DFT results

V5P6 (Cmmm)
functional: PET-OMat-S (machine-learned potential)
frequency of the lowest Γ-point optical mode (negative values denote imaginary frequencies): -186.0 cm⁻¹

AuAlSnSe4 (I-4)
functional: HISS
frequency of the lowest Γ-point optical mode (negative values denote imaginary frequencies): 28.41 cm⁻¹

FeAg2CuO4 (P2/m)
functional: PET-OMat-S (machine-learned potential)
remark: doubtful: it relaxed to a cell whose proportions differ from the given one's by over 8%
frequency of the lowest Γ-point optical mode (negative values denote imaginary frequencies): 81.61 cm⁻¹

NpAu2Ge2 (I4/mmm)
functional: GGA-PBEsol
remark: not the ground state
frequency of the lowest Γ-point optical mode (negative values denote imaginary frequencies): 37.70 cm⁻¹

LuIrAl (P-62m)
functional: PET-OMAD-S (machine-learned potential)
frequency of the lowest Γ-point optical mode (negative values denote imaginary frequencies): 75.05 cm⁻¹

SrLiSb (P63/mmc)
functional: r²SCAN
frequency of the lowest Γ-point optical mode (negative values denote imaginary frequencies): 80.72 cm⁻¹

Zr4SiN5 (R-3m)
functional: PET-OMAD-S (machine-learned potential)
frequency of the lowest Γ-point optical mode (negative values denote imaginary frequencies): 103.2 cm⁻¹

Sc3AsS3 (P21/m)
functional: GGA-PBEsol
frequency of the lowest Γ-point optical mode (negative values denote imaginary frequencies): 59.93 cm⁻¹

Sc5CN4 (I4/m)
functional: PET-OMAD-S (machine-learned potential)
frequency of the lowest Γ-point optical mode (negative values denote imaginary frequencies): 245.1 cm⁻¹

Bi2O2ClBr, two-dimensional (2D) nanosheet
functional: SevenNet-l3i5+D3(BJ) (machine-learned potential)
frequency of the lowest Γ-point optical mode (negative values denote imaginary frequencies): 64.57 cm⁻¹

SrTiPb2O6 (F-43m)
functional: SevenNet-0 (machine-learned potential)
frequency of the lowest Γ-point optical mode (negative values denote imaginary frequencies): -162.1 cm⁻¹

La2W2C3 (C2/m)
functional: PET-OMat-S (machine-learned potential)
frequency of the lowest Γ-point optical mode (negative values denote imaginary frequencies): 97.13 cm⁻¹